[GGA-PBE] Ba6PNBi2 (P-3m1, No. 164), 1 + 1 superlattice: density = 5.352 g/cm³, mean distance to the nearest neighbour = 3.027 Å, lattice constant a = 7.931 Å, lattice constant c = 7.330 Å, mean distance from N to its 6 nearest neighbours = 2.759 Å, mean distance from P to its 6 nearest neighbours = 3.022 Å
[AM05] CrNi3 (Pmmn) (remark: not the ground state): density of states within about 0.4 eV of the Fermi level = 1.181 states/eV per atom, largest spin moment on one atom = 0.003 μB
[MS2] Li4In2SbAs (P4/mmm, No. 123), 1 + 1 superlattice (remark: doubtful): density of states within about 0.4 eV of the Fermi level = 0.274 states/eV per atom
[DFT-LDA] cerium lanthanum tantalum sulfide CeLaTa2S2 (P4mm, No. 99): formation energy = -0.83 eV per atom